Simulation summary

Q: What does mBJ give for Ag2InGaS4 [I-4, tetragonal] (+5.4% shear strain between [001] and [100])?
A: The hole mass (harmonic mean over directions) is 0.932 m_e.

Q: What does rev-vdW-DF2 give for AlB3N4 [P-6m2, hexagonal] (at 4 GPa)?
A: The hole mass (harmonic mean over directions) is 1.259 m_e.